Computed values

VWCN in R3m (-1% uniaxial strain along [0001]) was studied in PW91, where its average volume per atom equals 10 Å^3/atom.

Al$_{3}$Ga$_{3}$As$_{4}$Bi$_{2}$ in Cm was studied in GGA-PBE, where its average volume per atom equals 27 Å^3/atom.